Calculated properties

Task: estimate the r²SCAN+rVV10 result for Nb incorporated on the Sb sublattice in stibnite antimony sulfide (on the 4c site with 5 S neighbours at a mean 2.70 Å) (remark: the spin is unsure).
Answer: μ_Nb in the PAW sphere at defect charge state q = 0 1.25 μ_B, μ_Nb in the PAW sphere at defect charge state q = -2 1.25 μ_B and μ_Nb in the PAW sphere at defect charge state q = -4 1.24 μ_B